tetragonal Cs2InBr5 (space group #107)
functional: SG4
formation energy per atom: -1.4 eV/atom

tetragonal Ba4BiSe2 (space group #141), substitutional I impurity at the Se site, site fraction 1/8
functional: r²SCAN+SOC
N(E) within ~0.4 eV of E_F: 0.667 states/eV per atom